Simulation summary

With optB88-vdW, we obtain for δ-Al3Ni2 (P-3m1) a volume of 13.8 Å³ per atom.